Calculated properties

crystal; space group; system; theory; remark; result
gaseous Hf(NH2)(NMe2)3; -; name: amidotris(dimethylamido)hafnium; ωB97M-V//ωB97X-D3(BJ); -; "contribution of nitrogen 2p atomic orbitals to the molecular orbital that loses an electron on vertical ionization 72 %; contribution of hydrogen 1s atomic orbitals to the molecular orbital that loses an electron on vertical ionization 17 %; contribution of hafnium 5d atomic orbitals to the molecular orbital that loses an electron on vertical ionization 6 %; √⟨r²⟩ of the orbital emptied upon vertical ionization 1.7 Å"
ZnF2 (110) surface; -; reaction Zn* + CO(g) → Zn(CO)* at a top Zn atom (originally bonded to 5 F), lateral cell area of 1.65 nm²; r2SCAN+rVV10; not checked against measurements; reaction energy ΔE for taking up the ligand -0.68 eV
amorphous SiO2 surface with OH at an areal density of 4.1 nm⁻²; -; "Hf atom (in C3H9HfNO; bonded to O and N, and to 2 O of the surface) of the adsorbed product of the step (O)2Hf(NEtMe)2* + H2O → (O)2Hf(NEtMe)(OH)* + HNEtMe (earlier: Hf(NEtMe)4 binds at O-H and loses NEtMe as HNEtMe, then the grafted group loses NEtMe as HNEtMe to another O-H), adsorption density 0.69 nm⁻²"; r2SCAN ΔSCF on r2SCAN+rVV10 geometries; "its lab check passed, but had no case like this; one small patch, and a learned potential made the glass; the surface is metastable, as it has a lower form; its calibration, in a metal, may not carry over; the product may have lower forms; less sure for a transition metal in a compound"; Hf 4f7/2 BE (vs. E_vac of the adsorbate-free surface, one-point calibration to experiment) 22.10 eV
amorphous Si3N4 with 4.3 NH2 and 4.3 NH per nm²; -; "reaction N-H* + HfCp(NMe2)3 → N-Hf(C5H5)(NMe2)2* + HNMe2 (HfCp(NMe2)3 = (cyclopentadienyl)tris(dimethylamido)hafnium) at a full inhibitor layer of trichloro(propyl)silane (bound by Si(nPr)Cl3 + H* → SiC3H7Cl2* + HCl; 2.6 per nm²), less one molecule per cell,, 1.16 nm² cell"; rev-vdW-DF2//r2SCAN+rVV10; "not checked against measurements; its edge-sharing tetrahedra may be unusually reactive; one patch of a glass that a learned potential made; the slab has a lower form"; "ΔETS (vs. separated reactants) 1.27 eV; activation barrier from the adsorbed state 1.93 eV; transition-state destabilization by the inhibitor (positive if raised), inhibited minus uninhibited surface at their respective best sites 1.57 eV; reaction energy from the separated reactants to the adsorbed products 1.28 eV; reaction energy between isolated reactants and isolated products 0.73 eV"
the reaction Mo(PF3)6* → Mo(PF3)5* + PF3* on Si-terminated hexagonal MoSi2(10-11); -; -; rev-vdW-DF2; this method missed its lab check; "forward barrier Ea,fwd, referenced to the adsorbed reactant 1.36 eV; TS energy vs. gas-phase reactant 0.86 eV"
amorphous InGaZnO4; -; "Ga atom (bonded to 5 O; to 4 O without the defect; 3.93 Å from the defect) at interstitial H (charge -1; as a hydroxyl; nearest metals Zn at 2.2 Å, Ga at 2.4 Å, Ga at 2.6 Å, In at 2.7 Å and Ga at 3.1 Å)"; HSE06 on r2SCAN geometries; "such values missed their lab check; a learned potential made the glass; the structure isn't a minimum in HSE06; metals trap two of the electrons, and in HSE06 such forms are almost never as stable as charge +1; includes a lasting rearrangement of the glass"; quadrupole interaction constant C_Q of the ⁷¹Ga nucleus -12.3 MHz
reaction 5 MoO2Br2(g) + 8 SiCl4(g) + 21 H2(g) → Mo5Si3(s) + 5 SiBr2Cl2(g) + 22 HCl(g) + 10 H2O(g); -; -; ωB97M-V with measured sublimation enthalpies and rev-vdW-DF2's formation energy of the solid; this method missed its lab check; ΔHr at 298 K 1.13 eV
Pd; Fm-3m, no. 225; solute Cd on the (111) surface, substitutional Cd on a first-layer Pd site at the terrace center, unreconstructed (557) with {100}-microfaceted (A) steps, terrace width 13.4 Å, Cd spacing 8.2 Å parallel to the step; GGA-PBEsol; converged only to about 0.04 eV; work function change relative to the clean surface -0.06 eV
amorphous WO3, OH coverage 4.1 nm⁻² (native WOx model); -; reaction O-H* + Si(nPr)(OMe)3 → O-Si(nPr)(OMe)2* + MeOH (Si(nPr)(OMe)3 = trimethoxy(propyl)silane), 1.46 nm² periodic slab, gas held at 10 Pa; transition-state theory on rev-vdW-DF2//r2SCAN+rVV10; "not checked against measurements; an upper limit; one patch of a glass that a learned potential made"; "Ea for desorption of the gaseous product (Arrhenius, 250 °C) 0.74 eV; log10 of the rate coefficient for desorption of the gaseous product in s⁻¹ at 250 °C 10.4"
atomic F adsorbed on Si-terminated ZrSi2(021) (axes c < a < b); -; -; RPBE//rev-vdW-DF2; the same calculation in rev-vdW-DF2 missed its lab check on binding energies; "free energy of adsorption with harmonic vibrational contributions at 200 °C and 10 Pa -3.83 eV; free energy of adsorption with harmonic vibrational contributions at 300 °C and 10 Pa -3.62 eV; free energy of adsorption with harmonic vibrational contributions at 400 °C and 10 Pa -3.40 eV"
dissociative electron ionization of gaseous Mg(allyl) to Mg⁺, an allyl radical and 2 electrons; -; -; PBE0-D3(BJ)//ωB97X-D3(BJ); not checked against measurements; thermochemical threshold Eth(0 K) 8.21 eV
three-coordinated Si defect (2 × N, 1 × O neighbors) near the interface of Si(001) with Si2N2O; -; 3.4 Å into the amorphous Si2N2O from interface 2, total charge 0, reaction: Si• + NH3 → Si-NH2 + H; r²SCAN; "one path at one site in one model; the bonds that change differ from those named; the released atom ends up bonded, not free; not checked against measurements"; reverse reaction barrier 1.28 eV
zinc-blende GeSi; F-43m, no. 216; substitutional Sn on the Ge site paired with an interstitial F atom, an ordered alloy, charge +1, atom: Sn with 1 F at 2.13 Å and 3 Si at 2.50 to 2.52 Å, part of the defect; PBEsol ΔSCF on r2SCAN geometries; "such values missed their lab check, which had only other elements; the reference defect: metastable, as the same atoms form a lower defect; one k-point can split like atoms by about 0.3 eV"; Sn 3d core-level binding energy shift relative to substitutional Sn on the Ge site in charge state 0 0.87 eV
otherwise H-terminated Si(001)-(2×1); -; "reaction SnH3* → SnH* + H2(g) (elimination from an adsorbed fragment; the group's H leaves with one of its own H atoms) at the two atoms of one dimer (Si-SnH3 and Si-H), 2.36 nm² slab cell"; HSE06-D3(BJ)//r2SCAN+rVV10; "not checked against measurements; a higher saddle may lie on the way; a lower path may exist; the surface rearranged as it relaxed"; "barrier height 1.42 eV; reverse reaction barrier relative to the adsorbed product state 0.82 eV"
Al2Cu; I4/mcm, no. 140; substitutional Si on the Al site; r2SCAN + defect scattering theory; not checked against measurements; "direction-averaged residual resistivity per atomic percent in the dilute limit 1.81 μΩ cm per at.%; dρ_0,a/dc (c → 0) 1.88 μΩ cm per at.%; dilute-limit defect resistivity per at.% for current along c 1.68 μΩ cm per at.%"
model 2 of the a-SiO2/a-InGaZnO4 interface with a nearby oxygen vacancy; -; within non-crystalline SiO2, 0.5 Å from interface no. 2; HSE; "one site in one model; one charge is only metastable; includes a wider rearrangement of the stack; this method missed its lab check"; Et − Ev (+2/+1), a-InGaZnO4 3.11 eV
CHOH(ads) → CH(ads) + OH(ads) on Mo(110); -; -; harmonic transition-state theory on r2SCAN+rVV10//rev-vdW-DF2; the same calculation in rev-vdW-DF2 missed its lab check on barriers; "log10(k1/s⁻¹), forward step, T = 200 °C 11.3; log10(k1/s⁻¹), forward step, T = 300 °C 11.7; log10(k1/s⁻¹), forward step, T = 400 °C 12.0; log10 of the reverse rate constant in s⁻¹ at 300 °C, per site at unit coverages -10.0"
2×1-reconstructed (100) face of germanium with one hydrogen atom chemisorbed on every dimer atom; -; band of the Ge-H stretch of GeH bonded to three Ge (2 modes per cell) at the reacting site before the step Ge-H* + HfCl4 → Ge-HfCl3* + HCl, lateral cell size 1.3 nm²; r2SCAN+rVV10; "not checked against measurements; this method's intensities are noisy on Si and Ge, and weak ones by twofold or more"; absolute IR intensity A per cell (E-field perpendicular to the surface) 58 km/mol
monoclinic (P21/c) ZrO2 with Al on 12.5% of the cation sites and compensating vacancies on 3.12% of the O sites; -; stress-free, one quasi-random Zr28Al4O62 cell; GGA-PBEsol; "not checked against measurements; the polar phase is strongly distorted"; relative energy (polar Pca2_1 phase = 0) -30.3 meV per formula unit
polar orthorhombic (Pca21) Hf0.5Zr0.5O2 with Si on 6.25% of the cation sites; -; (001) film at -2% biaxial strain, one quasi-random Hf15Zr15Si2O64 cell; r2SCAN+rVV10; -; "average AIM (Bader) charge of Si 3.30 e; average AIM (Bader) charge of Hf 2.73 e; average AIM (Bader) charge of Zr 2.69 e; average AIM (Bader) charge of O -1.37 e"
wurtzite Al0.75Sc0.25N doped with 8.33% La on the cation sites; -; (0001) film, -2% epitaxial strain, one Al32Sc12La4N48 SQS supercell; LDA; the same calculation in HSE06 missed its lab check; theoretical band-gap energy (counting any defect levels) 2.6 eV
Au3Zr; Pmmn, no. 59; averaged over orientations, grain-boundary-free, specularity parameter 0, a shorter than b; r2SCAN + a Boltzmann size-effect model; "not checked against measurements; its bulk resistivity comes from a calculation that missed its lab check"; "ρ_film (5 nm, 295 K) 47.3 uOhm cm; ρ_film (10 nm, 295 K) 39.2 uOhm cm; ρ_film (20 nm, 295 K) 35.2 uOhm cm; ρ_film (50 nm, 295 K) 32.9 uOhm cm"
bare CoSi2(111) slab whose topmost trilayer is Si–Co–Si; -; "surface Co atom (bonded to 7 Si, and to Mo of the adsorbate; 0.5 Å below the adsorbate-free surface's top heavy atom) beside intact adsorbed MoO2Cl2, adsorption density 0.91 nm⁻²"; RPBE ΔSCF on r2SCAN+rVV10 geometries; "its lab check passed, but had no case like this; partly dissociated, with a bond stretched by over 18%; its calibration, in a metal, may not carry over"; binding energy Eb of the cobalt 2p3/2 level with respect to the Fermi energy after calibration to one experimental line 778.49 eV
interstitial oxygen near the interface between amorphous Al2O3 and the underlying amorphous InGaZn4O7; -; 7.0 Å into the amorphous InGaZn4O7 from interface 2, bonded to 1 In + 3 Zn at charge +2, bonded to 1 Ga + 2 In + 1 Zn at charge -2; HSE; "one site in one model; the defect moves or rebonds away from this site; not converged with the cell's size; this method missed its lab check; includes rebonding"; 1D configuration coordinate offset ΔQ, charge states 0/-2 19.4 amu^½ Å